First-principles data

| Crystal | Symmetry | Case | Method | Remark | Result |
|---|---|---|---|---|---|
| 1T-TiS2 | P-3m1 | - | HSE06+D3(BJ) | without LO-TO splitting | highest zone-center phonon frequency 415 cm⁻¹ |
| C4HfNbTa2 | Pmm2, #25 | on the lattice of HfTa2VC4 | r²SCAN | - | electron-phonon coupling constant λ 0.726; electrons' mean free path at 300 K 4.853 nm |
| Ni2Se | Cmcm, #63 | - | r²SCAN+rVV10 | - | volume 15.2 Å³ per atom |
| Ag2RhTi | I4/mmm, #139 | - | DFT-LDA | - | volume 14.9 Å³ per atom |